Calculated properties

at 0 K, r²SCAN run on Si2(CN2)N2 (space group Aea2) finished: maximum clamped Pockels coefficient r^S = 0.50 pm/V, clamped n³r along the optimal direction = 2.8 pm/V, maximum clamped n³r/ε (ε along the applied field) = 0.48 pm/V
at 0 K, PBEsol run on VO2F (space group Pc) finished: maximum clamped Pockels coefficient r^S = 74.59 pm/V, largest product of refractive index cubed and clamped Pockels coefficient = 1042.0 pm/V, maximum clamped n³r/ε (ε along the applied field) = 46.57 pm/V
at 0 K, r²SCAN+rVV10 run on BaIBr (space group R3m) finished: maximum clamped Pockels coefficient r^S = 5.86 pm/V, largest product of refractive index cubed and clamped Pockels coefficient = 33.6 pm/V, constant-strain n³r normalised by the permittivity along the field for the most favourable direction = 5.76 pm/V
at 0 K, r²SCAN run on IrCaNaH6 (space group F-43m) finished: maximum clamped Pockels coefficient r^S = 3.80 pm/V, clamped n³r along the optimal direction = 26.6 pm/V, maximum clamped n³r/ε (ε along the applied field) = 3.26 pm/V
at 0 K, r²SCAN run on MgLiBN2 (space group I-4m2) finished: maximum clamped Pockels coefficient r^S = 0.35 pm/V, largest product of refractive index cubed and clamped Pockels coefficient = 1.6 pm/V, constant-strain n³r normalised by the permittivity along the field for the most favourable direction = 0.27 pm/V
at 0 K, r²SCAN run on P2O5 (space group Fdd2) finished: maximum clamped Pockels coefficient r^S = 1.52 pm/V, maximum clamped n³r/ε (ε along the applied field) = 1.11 pm/V, clamped n³r along the optimal direction = 5.7 pm/V
at 0 K, r²SCAN run on VTiNaO5 (space group Cc) finished: maximum clamped Pockels coefficient r^S = 35.17 pm/V, largest product of refractive index cubed and clamped Pockels coefficient = 363.8 pm/V, constant-strain n³r normalised by the permittivity along the field for the most favourable direction = 14.98 pm/V
at 0 K, r²SCAN run on ScBa2HO3 (space group I4mm) finished: maximum clamped Pockels coefficient r^S = 3.29 pm/V, clamped n³r along the optimal direction = 26.9 pm/V, maximum clamped n³r/ε (ε along the applied field) = 1.60 pm/V
at 0 K, r²SCAN run on BaP2O6 (space group P2_12_12_1) finished: maximum clamped Pockels coefficient r^S = 0.13 pm/V, maximum clamped n³r/ε (ε along the applied field) = 0.09 pm/V, clamped n³r along the optimal direction = 0.6 pm/V
at 0 K, r²SCAN+rVV10 run on Cs3Sb2I3Br6 (space group P3m1) finished: maximum clamped Pockels coefficient r^S = 2.44 pm/V, largest product of refractive index cubed and clamped Pockels coefficient = 24.6 pm/V, constant-strain n³r normalised by the permittivity along the field for the most favourable direction = 1.87 pm/V
at 0 K, r²SCAN run on NbCsB2O6 (space group Cm) finished: maximum clamped Pockels coefficient r^S = 17.24 pm/V, clamped n³r along the optimal direction = 92.8 pm/V, maximum clamped n³r/ε (ε along the applied field) = 10.65 pm/V
at 0 K, r²SCAN+rVV10 run on rhombohedral TiBaO3 (space group R3m) finished: maximum clamped Pockels coefficient r^S = 32.74 pm/V, clamped n³r along the optimal direction = 397.0 pm/V, maximum clamped n³r/ε (ε along the applied field) = 11.56 pm/V